{"formula": "K2IrBr6 (potassium hexabromoiridate(IV))", "sg": "C2/m", "xc": "r2SCAN meta-GGA", "formation energy [eV per atom]": -1.22}
{"formula": "Y3CBi", "sg": "P6_3/mmc", "xc": "DFT-LDA", "remark": "doubtful: it includes the strain energy of another functional's geometry", "formation energy [eV per atom]": -0.63}
{"formula": "Rh4WMg3", "sg": "I4/mmm", "xc": "MACE-MPA-0 (machine-learned potential)", "formation energy [eV per atom]": -0.45}
{"formula": "In2Bi2Sb2Te9", "sg": "C2/m", "xc": "DFT-LDA", "remark": "doubtful: it includes the strain energy of another functional's geometry", "formation energy [eV per atom]": -0.19}